According to PBEsol + defect scattering theory, Al5Mo (No. 167) (remark: not checked against measurements; this defect holds the excess only below a site fraction of about 8e-06 at 400 °C; may not be converged with the cell's size) has a specific residual resistivity of excess Mo compensated by V_Al on 18e sites (dilute limit) of 67.8 μΩ-cm.